Simulation summary

| Formula | Space group | Theory | Remark | Formation energy per atom [eV/atom] |
|---|---|---|---|---|
| In2HfO5 | No. 63 | DFT (PBEsol) | - | -2.3 |
| MgAuCu2 | No. 139 | r²SCAN+SOC | doubtful: it includes the strain energy of another functional's geometry | -0.2 |